Simulation summary

[hybrid DFT (HSE06)] hexagonal La2O3 (P-3m1), Cr on La's site, net spin 2 μB at charge +1 and 3 μB at charge 0: generalized coordinate change ΔQ, charge states +1/0 = 3.02 amu^½ Å, maximum atomic displacement between charge states +1 and 0 = 0.24 Å
[HISS] gallium nitride, pair made of Mn on the Ga site and Ge on the Ga site (MnGa–GeGa), net spin 4 μB at charge +1 and 5 μB at charge 0: generalized coordinate change ΔQ, charge states +1/0 = 1.30 amu^½ Å, maximum atomic displacement between charge states +1 and 0 = 0.17 Å
[hybrid DFT (HSE06)] 4H-silicon carbide (P6₃mc), pair made of P on the Si site and P on the C site (PSi–PC), on the hexagonal site of C and the quasi-cubic site of Si, net spin 1 μB at charge +1 and 0 μB at charge 0 (remark: one charge is never the lowest (negative U)): generalized coordinate change ΔQ, charge states +1/0 = 1.65 amu^½ Å, maximum atomic displacement between charge states +1 and 0 = 0.27 Å
[hybrid DFT (HSE06)] As on Al's site near the interface of Al2O3 on cation-terminated In0.5Ga0.5As(001), 3.2 Å into the amorphous Al2O3 from interface 1, the upper cation-terminated (001) face of In0.5Ga0.5As against Al2O3, at a site bonded to 4 O (remark: one site in one model; one charge is only metastable; this method missed its lab check; includes rebonding): offset ΔQ of the potential energy minima in the configuration coordinate diagram, +2/+1 = 11.1 amu^½ Å